{"formula": "orthorhombic silicon diphosphide", "sg": "Pbam", "xc": "the Wannier-Mott model (on r2SCAN's masses and permittivity)", "remark": "by the Wannier-Mott model", "computed excitonic binding energy entering the optical bandgap [eV]": 0.04}
{"formula": "rutile germanium(IV) oxide", "sg": "P42/mnm", "xc": "the Wannier-Mott model (on r2SCAN's masses and permittivity)", "remark": "by the Wannier-Mott model", "computed excitonic binding energy entering the optical bandgap [eV]": 0.18}
{"formula": "Zn3Al2SeS5", "sg": "R3", "xc": "the Wannier-Mott model (on r2SCAN's masses and permittivity)", "remark": "by the Wannier-Mott model", "computed excitonic binding energy entering the optical bandgap [eV]": 0.12}
{"formula": "B1 Ca3 N3", "sg": "P4/mmm", "xc": "the Wannier-Mott model (on r2SCAN's masses and permittivity)", "remark": "by the Wannier-Mott model", "computed excitonic binding energy entering the optical bandgap [eV]": 0.14}
{"formula": "Dy1 S2 Tl1", "sg": "R-3m", "xc": "the Wannier-Mott model (on r2SCAN's masses and permittivity)", "remark": "by the Wannier-Mott model; 4f levels left out", "computed excitonic binding energy entering the optical bandgap [eV]": 0.08}
{"formula": "chalcopyrite lithium aluminum ditelluride", "xc": "the Wannier-Mott model (on r2SCAN's masses and permittivity)", "remark": "by the Wannier-Mott model", "computed excitonic binding energy entering the optical bandgap [eV]": 0.09}